Simulation summary

ordered InP0.5As0.5 (Cm, No. 8), Si substitutional on In (Si_In) (site 1 of 8), 1 of 16 replaced | HSE (remark: doubtful: it includes the strain energy of another functional's geometry) | substitutional energy: 1.53 eV